Calculated properties

orthorhombic Ge$_2$O$_6$Zr in C222 | revPBE (remark: doubtful) | hole mass (harmonic mean over directions): 2.690 m_e
ZnCdHg2I8 in I-42m | DFT (LDA) | hole mass (harmonic mean over directions): 0.425 m_e | highest zone-centre vibration of the computed cell: 215.2 cm⁻¹ | energy of mixing from CdHgI4 and ZnHgI4 in the P-4m2 structure: -1.017 meV/atom
rhombohedral KNaO$_6$Sb$_2$ in R3 | DFT-PBE (remark: doubtful) | hole mass (harmonic mean over directions): 4.512 m_e
monoclinic Pb$_4$S$_2$SeTe in C2/m | DFT-PBEsol (remark: doubtful) | hole mass (harmonic mean over directions): 0.105 m_e